{"formula": "GeSi7", "sg": "R3, no. 146", "case": "-1.5% biaxial epitaxial strain on (0001), i.e. {111} referred to the cubic parent cell", "xc": "LDA", "N(E) within ~0.4 eV of EF [states/eV per atom]": 0.139}